Calculations on Pd2Si3 (P6_3/mmc) (+2.4% uniaxial strain along [0001], other dimensions held) with LDA yield a calculated band gap of 0.00 eV.